| Crystal | Space group | Theory | Result |
|---|---|---|---|
| NdBa2SbO6 | Fm-3m, #225 | r2SCAN | zz component of the Ba electric-field-gradient tensor in its principal axis system 0.00 ×10²¹ V/m²; zz component of the Nd electric-field-gradient tensor in its principal axis system 0.00 ×10²¹ V/m²; zz component of the Sb electric-field-gradient tensor in its principal axis system 0.00 ×10²¹ V/m²; zz component of the O electric-field-gradient tensor in its principal axis system 5.73 ×10²¹ V/m²; O quadrupolar asymmetry parameter ηQ 0.00; magnitude of the O quadrupole coupling constant 3.54 MHz |
| PtNi2FeN | P4/mmm, #123 | r2SCAN | zz component of the Fe electric-field-gradient tensor in its principal axis system -5.15 ×10²¹ V/m²; Fe quadrupolar asymmetry parameter ηQ 0.00; zz component of the Ni electric-field-gradient tensor in its principal axis system -0.74 ×10²¹ V/m²; Ni quadrupolar asymmetry parameter ηQ 0.57; magnitude of the Ni quadrupole coupling constant 2.90 MHz; highest nuclear quadrupole resonance frequency of nickel 1.53 MHz |
| NaGeTeO5 | C2/c, #15 | r2SCAN | zz component of the Na electric-field-gradient tensor in its principal axis system 1.47 ×10²¹ V/m²; Na quadrupolar asymmetry parameter ηQ 0.25; magnitude of the Na quadrupole coupling constant 3.70 MHz; highest nuclear quadrupole resonance frequency of sodium 1.87 MHz; zz component of the Ge electric-field-gradient tensor in its principal axis system 2.10 ×10²¹ V/m²; Ge quadrupolar asymmetry parameter ηQ 0.89 |
| NaCuZrTe2S | C2/m | r2SCAN | zz component of the Na electric-field-gradient tensor in its principal axis system 0.17 ×10²¹ V/m²; Na quadrupolar asymmetry parameter ηQ 0.70; magnitude of the Na quadrupole coupling constant 0.416 MHz; highest nuclear quadrupole resonance frequency of sodium 0.224 MHz; zz component of the Cu electric-field-gradient tensor in its principal axis system -0.66 ×10²¹ V/m²; Cu quadrupolar asymmetry parameter ηQ 0.92 |
| K4PoSe | P4/mmm | r2SCAN+rVV10 | zz component of the Se electric-field-gradient tensor in its principal axis system -1.88 ×10²¹ V/m²; Se quadrupolar asymmetry parameter ηQ 0.00 |
| Mg5BiSb2 | Immm | r2SCAN+rVV10 | zz component of the Bi electric-field-gradient tensor in its principal axis system -36.4 ×10²¹ V/m²; Bi quadrupolar asymmetry parameter ηQ 0.05; magnitude of the Bi quadrupole coupling constant 371 MHz; highest nuclear quadrupole resonance frequency of bismuth 61.9 MHz; zz component of the Sb electric-field-gradient tensor in its principal axis system 11.6 ×10²¹ V/m²; Sb quadrupolar asymmetry parameter ηQ 0.40 |
| YTeO3Cl | Pnma, #62 | r2SCAN | zz component of the Y electric-field-gradient tensor in its principal axis system -8.84 ×10²¹ V/m²; Y quadrupolar asymmetry parameter ηQ 0.37; zz component of the Te electric-field-gradient tensor in its principal axis system -46.6 ×10²¹ V/m²; Te quadrupolar asymmetry parameter ηQ 0.29; zz component of the Cl electric-field-gradient tensor in its principal axis system 4.33 ×10²¹ V/m²; Cl quadrupolar asymmetry parameter ηQ 0.13 |
| PdCa2Si | Amm2, #38 | r2SCAN | zz component of the Pd electric-field-gradient tensor in its principal axis system -13.0 ×10²¹ V/m²; Pd quadrupolar asymmetry parameter ηQ 0.24; magnitude of the Pd quadrupole coupling constant 207 MHz; highest nuclear quadrupole resonance frequency of palladium 61.4 MHz; zz component of the Si electric-field-gradient tensor in its principal axis system 1.02 ×10²¹ V/m²; Si quadrupolar asymmetry parameter ηQ 0.27 |
| Au5Ta | C2/m, #12 | r2SCAN | zz component of the Ta electric-field-gradient tensor in its principal axis system -10.9 ×10²¹ V/m²; Ta quadrupolar asymmetry parameter ηQ 0.79; magnitude of the Ta quadrupole coupling constant 832 MHz; highest nuclear quadrupole resonance frequency of tantalum 166 MHz |
| Sc2W2Si2C | C2/m | r2SCAN | zz component of the Sc electric-field-gradient tensor in its principal axis system 1.59 ×10²¹ V/m²; Sc quadrupolar asymmetry parameter ηQ 0.27; magnitude of the Sc quadrupole coupling constant 8.47 MHz; highest nuclear quadrupole resonance frequency of scandium 1.80 MHz; zz component of the W electric-field-gradient tensor in its principal axis system -31.4 ×10²¹ V/m²; W quadrupolar asymmetry parameter ηQ 0.22 |
| SnTi4SiC2 | P-6m2, #187 | r2SCAN | zz component of the Sn electric-field-gradient tensor in its principal axis system -29.1 ×10²¹ V/m²; Sn quadrupolar asymmetry parameter ηQ 0.00; zz component of the Si electric-field-gradient tensor in its principal axis system -8.46 ×10²¹ V/m²; Si quadrupolar asymmetry parameter ηQ 0.00; zz component of the C electric-field-gradient tensor in its principal axis system 0.18 ×10²¹ V/m²; C quadrupolar asymmetry parameter ηQ 0.00 |
| Tl7SbSe6 | R3, #146 | r2SCAN+rVV10 | zz component of the Sb electric-field-gradient tensor in its principal axis system -16.6 ×10²¹ V/m²; Sb quadrupolar asymmetry parameter ηQ 0.00; magnitude of the Sb quadrupole coupling constant 217 MHz; highest nuclear quadrupole resonance frequency of antimony 65.2 MHz |
| CuBr2·4H2O | P2_1/c, #14 | r2SCAN+U+rVV10 | zz component of the Cu electric-field-gradient tensor in its principal axis system -12.9 ×10²¹ V/m²; Cu quadrupolar asymmetry parameter ηQ 0.25; magnitude of the Cu quadrupole coupling constant 68.5 MHz; highest nuclear quadrupole resonance frequency of copper 34.6 MHz; zz component of the Br electric-field-gradient tensor in its principal axis system 23.0 ×10²¹ V/m²; Br quadrupolar asymmetry parameter ηQ 0.57 |
| PaK2Br6 | P2_1/c, #14 | r2SCAN+rVV10 | zz component of the K electric-field-gradient tensor in its principal axis system -0.53 ×10²¹ V/m²; K quadrupolar asymmetry parameter ηQ 0.31; magnitude of the K quadrupole coupling constant 0.776 MHz; highest nuclear quadrupole resonance frequency of potassium 0.395 MHz |
| ordered CsI0.75Cl0.25 | Cmmm, #65 | r2SCAN+rVV10 | zz component of the Cl electric-field-gradient tensor in its principal axis system 0.36 ×10²¹ V/m²; Cl quadrupolar asymmetry parameter ηQ 0.69; magnitude of the Cl quadrupole coupling constant 0.713 MHz; highest nuclear quadrupole resonance frequency of chlorine 0.383 MHz |
| FeCu6GeS8 | F-43m, #216 | r2SCAN | zz component of the Cu electric-field-gradient tensor in its principal axis system -0.92 ×10²¹ V/m²; Cu quadrupolar asymmetry parameter ηQ 0.16; magnitude of the Cu quadrupole coupling constant 4.91 MHz; highest nuclear quadrupole resonance frequency of copper 2.47 MHz; zz component of the Fe electric-field-gradient tensor in its principal axis system 0.00 ×10²¹ V/m²; zz component of the Ge electric-field-gradient tensor in its principal axis system 0.00 ×10²¹ V/m² |
| SnRb2IBr5 | I4mm, #107 | r2SCAN+rVV10 | zz component of the I electric-field-gradient tensor in its principal axis system 55.1 ×10²¹ V/m²; I quadrupolar asymmetry parameter ηQ 0.00; magnitude of the I quadrupole coupling constant 917 MHz; highest nuclear quadrupole resonance frequency of iodine 275 MHz |
| RhCa2As2 | C2/m, #12 | r2SCAN | zz component of the Rh electric-field-gradient tensor in its principal axis system 9.11 ×10²¹ V/m²; Rh quadrupolar asymmetry parameter ηQ 0.55 |
| PtNa2I6 | R-3, #148 | r2SCAN+rVV10 | zz component of the Na electric-field-gradient tensor in its principal axis system 0.28 ×10²¹ V/m²; Na quadrupolar asymmetry parameter ηQ 0.00; magnitude of the Na quadrupole coupling constant 0.709 MHz; highest nuclear quadrupole resonance frequency of sodium 0.355 MHz; zz component of the I electric-field-gradient tensor in its principal axis system 78.8 ×10²¹ V/m²; I quadrupolar asymmetry parameter ηQ 0.09 |
| SrRbPO4 | Pnma, #62 | r2SCAN | zz component of the Rb electric-field-gradient tensor in its principal axis system 2.76 ×10²¹ V/m²; Rb quadrupolar asymmetry parameter ηQ 0.17; magnitude of the Rb quadrupole coupling constant 8.91 MHz; highest nuclear quadrupole resonance frequency of rubidium 4.47 MHz; zz component of the Sr electric-field-gradient tensor in its principal axis system -5.20 ×10²¹ V/m²; Sr quadrupolar asymmetry parameter ηQ 0.73 |
| Sm3Si2O6Cl5 | C2/m, #12 | r2SCAN | zz component of the Si electric-field-gradient tensor in its principal axis system 3.95 ×10²¹ V/m²; Si quadrupolar asymmetry parameter ηQ 0.65 |
| VZrAt6 | P-31m, #162 | r2SCAN+rVV10 | zz component of the Zr electric-field-gradient tensor in its principal axis system -2.50 ×10²¹ V/m²; Zr quadrupolar asymmetry parameter ηQ 0.00; magnitude of the Zr quadrupole coupling constant 10.6 MHz; highest nuclear quadrupole resonance frequency of zirconium 3.19 MHz; zz component of the V electric-field-gradient tensor in its principal axis system 0.47 ×10²¹ V/m²; V quadrupolar asymmetry parameter ηQ 0.00 |
| Pd4Zr2HfAs4 | Pm, #6 | r2SCAN | zz component of the Hf electric-field-gradient tensor in its principal axis system -7.96 ×10²¹ V/m²; Hf quadrupolar asymmetry parameter ηQ 0.26; magnitude of the Hf quadrupole coupling constant 649 MHz; highest nuclear quadrupole resonance frequency of hafnium 138 MHz |
| Gd2Si2O7 | C2/m, #12 | r2SCAN | zz component of the Gd electric-field-gradient tensor in its principal axis system 19.7 ×10²¹ V/m²; Gd quadrupolar asymmetry parameter ηQ 0.58; magnitude of the Gd quadrupole coupling constant 605 MHz; highest nuclear quadrupole resonance frequency of gadolinium 319 MHz; zz component of the Si electric-field-gradient tensor in its principal axis system 2.12 ×10²¹ V/m²; Si quadrupolar asymmetry parameter ηQ 0.30 |
| Sn5GaAu4 | Immm, #71 | r2SCAN | zz component of the Ga electric-field-gradient tensor in its principal axis system 16.3 ×10²¹ V/m²; Ga quadrupolar asymmetry parameter ηQ 0.57; magnitude of the Ga quadrupole coupling constant 67.3 MHz; highest nuclear quadrupole resonance frequency of gallium 35.4 MHz |
| Sn2In3CoY3 | P-62m, #189 | r2SCAN | zz component of the Y electric-field-gradient tensor in its principal axis system 0.91 ×10²¹ V/m²; Y quadrupolar asymmetry parameter ηQ 0.22; zz component of the Co electric-field-gradient tensor in its principal axis system 6.24 ×10²¹ V/m²; Co quadrupolar asymmetry parameter ηQ 0.00; magnitude of the Co quadrupole coupling constant 63.4 MHz; highest nuclear quadrupole resonance frequency of cobalt 13.6 MHz |
| Zn3Pt2La | P6/mmm, #191 | r2SCAN | zz component of the La electric-field-gradient tensor in its principal axis system 26.3 ×10²¹ V/m²; La quadrupolar asymmetry parameter ηQ 0.00; magnitude of the La quadrupole coupling constant 131 MHz; highest nuclear quadrupole resonance frequency of lanthanum 28.1 MHz; zz component of the Zn electric-field-gradient tensor in its principal axis system 8.16 ×10²¹ V/m²; Zn quadrupolar asymmetry parameter ηQ 0.59 |
| Li2CuCdCl6 | C2/c | r2SCAN+U | zz component of the Li electric-field-gradient tensor in its principal axis system -0.044 ×10²¹ V/m²; Li quadrupolar asymmetry parameter ηQ 0.36; magnitude of the Li quadrupole coupling constant 0.043 MHz; highest nuclear quadrupole resonance frequency of lithium 0.022 MHz; zz component of the Cu electric-field-gradient tensor in its principal axis system 18.8 ×10²¹ V/m²; Cu quadrupolar asymmetry parameter ηQ 0.48 |
| Rh4La2Li2B | I4/mmm, #139 | r2SCAN | zz component of the Li electric-field-gradient tensor in its principal axis system -0.16 ×10²¹ V/m²; Li quadrupolar asymmetry parameter ηQ 0.00; magnitude of the Li quadrupole coupling constant 0.159 MHz; highest nuclear quadrupole resonance frequency of lithium 0.079 MHz; zz component of the La electric-field-gradient tensor in its principal axis system -1.14 ×10²¹ V/m²; La quadrupolar asymmetry parameter ηQ 0.00 |
| Au2Cu5Pd | I4/mmm, #139 | r2SCAN | zz component of the Pd electric-field-gradient tensor in its principal axis system 3.05 ×10²¹ V/m²; Pd quadrupolar asymmetry parameter ηQ 0.00; magnitude of the Pd quadrupole coupling constant 48.7 MHz; highest nuclear quadrupole resonance frequency of palladium 14.6 MHz |
| Ti4ScS8 | R-3m, #166 | r2SCAN | zz component of the Sc electric-field-gradient tensor in its principal axis system 0.28 ×10²¹ V/m²; Sc quadrupolar asymmetry parameter ηQ 0.00; magnitude of the Sc quadrupole coupling constant 1.48 MHz; highest nuclear quadrupole resonance frequency of scandium 0.318 MHz |
| Pd2YGe2 | I4/mmm, #139 | r2SCAN | zz component of the Y electric-field-gradient tensor in its principal axis system -0.53 ×10²¹ V/m²; Y quadrupolar asymmetry parameter ηQ 0.00; zz component of the Ge electric-field-gradient tensor in its principal axis system 4.43 ×10²¹ V/m²; Ge quadrupolar asymmetry parameter ηQ 0.00; magnitude of the Ge quadrupole coupling constant 21.0 MHz; highest nuclear quadrupole resonance frequency of germanium 3.50 MHz |